Simulation summary

Task: estimate the LAK on r²SCAN geometries result for InGaZnO4 (R3m) with Se on 11.1% of the Ga sites (1.4×10²¹ cm⁻³) (crystal with Ga and Zn in separate layers, periodic array of neutral dopants, at the undoped r2SCAN lattice, site symmetry m, no spin-orbit coupling) (remark: not checked against measurements; another form is close in energy, and other methods may prefer it).
Answer: doping-induced energy shift of the lowest sublevel of the split minority-spin conduction band minimum -2.011 eV, spectral weight of the lowest component of the split conduction band minimum in the minority-spin channel 12 %, doping-induced shift of the second-lowest level of the split conduction band edge (minority spin) 0.385 eV and 2nd-lowest E_c sublevel spectral weight (minority spin) 78 %

Task: estimate the LAK on r²SCAN geometries result for O_P-doped InAlP2 (P-4m2) at 3.12% site fraction, 6.8×10²⁰ O/cm³ (non-SOC calculation, ordered alloy host at its undoped r2SCAN lattice constants, periodic neutral impurity array) (remark: not checked against measurements).
Answer: energy shift upon doping of the lowest majority-spin level of the split conduction band minimum 0.034 eV, lowest majority-spin CBM sublevel spectral weight 50 %, doping-induced shift of the second-lowest sublevel of the split conduction band edge (majority spin) 0.128 eV and spectral weight of the second-lowest component of the split conduction band edge, spin majority 36 %

Task: estimate the LAK on r²SCAN+rVV10 geometries result for γ-InSe in space group R3m with Ge on 3.12% of its In sites, N(Ge) = 5.3×10²⁰ cm⁻³ (bulk van der Waals crystal, ordered neutral dopants on the site next to 3 Se and 1 In in the layer's upper half along z, lattice fixed at undoped-host r2SCAN+rVV10 values, 3m site, without spin-orbit coupling) (remark: not checked against measurements; another form is close in energy, and other methods may prefer it; the conduction band edge is ill-defined).
Answer: energy shift upon doping of the lowest majority-spin level of the split conduction band minimum -0.442 eV, lowest majority-spin CBM sublevel spectral weight 47 %, doping-induced shift of the second-lowest sublevel of the split conduction band edge (majority spin) 0.249 eV and spectral weight of the second-lowest component of the split conduction band edge, spin majority 50 %

Q: What does TASK on r²SCAN geometries give for In2O3:Bi (Ia-3, 6.25% of In sites, [Bi] = 1.9×10²¹ cm⁻³) (neutral impurity under periodic boundary conditions, site surrounded by 6 O, site-symmetry group -3, cell held at the undoped r2SCAN lattice, without spin-orbit coupling) (remark: not checked against measurements; another form is close in energy, and other methods may prefer it; the conduction band edge is ill-defined)?
A: The E(lowest split CBM level, doped) − E_CBM(undoped) is -1.958 eV, the spectral weight of the lowest level of the split conduction band edge is 33 %, the shift of the second-lowest split CBM level upon doping is 0.634 eV and the unfolding weight of the second CBM sublevel in order of increasing energy is 64 %.

Task: estimate the TASK on r²SCAN geometries result for MgZnO2 (Pmc21) with Sb on 12.5% of the Mg sites (2.6×10²¹ cm⁻³) (ordered alloy, periodic array of neutral dopants, at the undoped r2SCAN lattice, site symmetry m, no spin-orbit coupling) (remark: not checked against measurements; the host is distorted throughout the cell; another form is close in energy, and other methods may prefer it; the conduction band edge is ill-defined).
Answer: doping-induced energy shift of the lowest sublevel of the split minority-spin conduction band minimum -3.239 eV, spectral weight of the lowest component of the split conduction band minimum in the minority-spin channel 21 %, doping-induced shift of the second-lowest level of the split conduction band edge (minority spin) 0.670 eV and 2nd-lowest E_c sublevel spectral weight (minority spin) 72 %

Task: estimate the HSE06 on r²SCAN geometries result for 4H-SiC (P63mc) with Se on 6.25% of the C sites (3.0×10²¹ cm⁻³) (periodic array of neutral dopants, site beside 4 Si (hexagonal), at the undoped r2SCAN lattice, site symmetry 3m, no spin-orbit coupling) (remark: not checked against measurements; the structure may be peculiar to so small a cell; another form is close in energy, and other methods may prefer it; the conduction band edge is ill-defined).
Answer: E(lowest split CBM level, doped) − E_CBM(undoped) -3.041 eV, spectral weight of the lowest level of the split conduction band edge 11 %, shift of the second-lowest split CBM level upon doping -0.373 eV, unfolding weight of the second CBM sublevel in order of increasing energy 16 %, energy shift due to doping of the third-lowest-lying level of the split conduction band bottom -0.099 eV and spectral weight of the third-lowest level into which the conduction band edge splits 39 %

Q: What does HSE06 on r²SCAN geometries give for AlN (P63mc) with Si on 6.25% of the Al sites (3.0×10²¹ cm⁻³) (periodic array of neutral dopants, at the undoped r2SCAN lattice, site symmetry 3m, no spin-orbit coupling) (remark: not checked against measurements; another form is close in energy, and other methods may prefer it; its carriers are neither clearly free nor bound; the conduction band edge is ill-defined)?
A: The E(lowest split CBM level, doped) − E_CBM(undoped) is -0.842 eV, the spectral weight of the lowest level of the split conduction band edge is 39 %, the shift of the second-lowest split CBM level upon doping is 0.138 eV and the unfolding weight of the second CBM sublevel in order of increasing energy is 56 %.

Q: What does r²SCAN give for 4H-SiC (P63mc) doped with cadmium to 1.3×10²¹ cm⁻³ (2.78% of the carbon sites) (periodic neutral impurity centers of 3m symmetry, hexagonal site with a first shell of 4 Si, pristine r2SCAN lattice vectors, non-SOC calculation) (remark: not checked against measurements; another form is close in energy, and other methods may prefer it)?
A: The E(lowest split CBM level, doped) − E_CBM(undoped) is -1.103 eV, the spectral weight of the lowest level of the split conduction band edge is 14 %, the shift of the second-lowest split CBM level upon doping is 0.078 eV, the unfolding weight of the second CBM sublevel in order of increasing energy is 61 %, the energy shift due to doping of the third-lowest-lying level of the split conduction band bottom is 0.234 eV and the spectral weight of the third-lowest level into which the conduction band edge splits is 18 %.

Q: What does LAK on r²SCAN geometries give for 4H-SiC (P63mc) doped with oxygen to 3.0×10²¹ cm⁻³ (6.25% of the carbon sites) (neutral charge state, periodic dopant images, hexagonal site coordinated by 4 Si, cell held at the pristine r2SCAN lattice, point symmetry m (Cs), SOC neglected) (remark: not checked against measurements; the structure may be peculiar to so small a cell; another form is close in energy, and other methods may prefer it; the conduction band edge is ill-defined)?
A: The E(lowest split CBM level, doped) − E_CBM(undoped) is -2.829 eV, the spectral weight of the lowest level of the split conduction band edge is 9 %, the shift of the second-lowest split CBM level upon doping is -0.220 eV, the unfolding weight of the second CBM sublevel in order of increasing energy is 19 %, the energy shift due to doping of the third-lowest-lying level of the split conduction band bottom is 0.091 eV and the spectral weight of the third-lowest level into which the conduction band edge splits is 43 %.